{"formula": "an NbOI2-type monolayer of NbOI2", "case": "at +4% strain along the halogen-bridged axis with the other axis held, relaxed from a polar start", "xc": "DFT (LDA)", "remark": "the same calculation in r2SCAN+rVV10 missed its lab check; it has no polar well", "δM along the M–O chain axis [angstrom]": 0.000}
{"formula": "bare amorphous Al2O3", "case": "surface Al atom (bonded to 3 O, and to O of the adsorbate; 0.6 Å below the adsorbate-free surface's top heavy atom) beside reacted MeOH (split into CH3O (on Al) and H (on O)), coverage 0.90 per nm²", "xc": "r2SCAN+rVV10", "remark": "one small patch, and a learned potential made the glass; other products may be lower", "d_min(Al–O) [angstrom]": 1.68, "largest bond length d(Al–O) [angstrom]": 1.89, "r(Al_surf–O_ads) [angstrom]": 1.73}
{"formula": "amorphous ternary oxide containing gallium and zinc in a mole ratio of 1 to 5", "case": "O atom (bonded to 1 Ga and 3 Zn at 1.86 to 2.09 Å), defect-free, quenched sample 6", "xc": "LAK on r2SCAN geometries", "remark": "such values missed their lab check; a learned potential made the glass; the sign means little, as η is near 1", "¹⁷O quadrupole coupling C_Q (eQV_zz/h) [MHz]": -1.85}
{"formula": "amorphous In-Ga-Zn oxide (In:Ga:Zn = 1:1:2)", "case": "Ga atom (bonded to 4 O; 3.47 Å from the defect) at an O vacancy holding two H (charge +2; as one H on metal and a hydroxyl; the missing O was bonded to 1 Ga and 2 Zn; nearest metals Ga at 1.9 Å, Zn at 2.0 Å, Zn at 2.5 Å, Ga at 3.3 Å and Zn at 3.4 Å)", "xc": "DFT-r2SCAN", "remark": "not checked against measurements; a learned potential made the glass; without the cell's charged background, about 0.2 eV higher per unit of positive charge; with the core hole its sign may differ", "Ga 1s binding energy shift in the initial-state approximation, relative to the Ga mean in the pristine film [eV]": 0.18, "initial-state gallium 1s core-electron binding energy minus that of the same atom without the defect [eV]": 0.40}